First-principles data

When CdAgCsSe₂ [Cmme, No. 67] is calculated with r²SCAN+rVV10, the volume per atom is 30 A^3/atom.
When CaAl2Si2-type BaMg2As2 [P-3m1] (temperature: 300, bands: hse06, carriers: electrons, doping: 19) is calculated with r²SCAN's bands fitted to HSE06's (with spin-orbit coupling), the electronic band gap used (HSE06 hybrid functional, spin-orbit effects included) is 1.57 eV.
We ran r2SCAN on HfScSb [I4/mmm, No. 139] and found that its net magnetization is 0.0 μB/atom.
We ran r2SCAN on double perovskite TaDyBa₂O₆ [I4/m, No. 87] (remark: 4f moments left out) and found that its net magnetization is 0.0 μB/atom.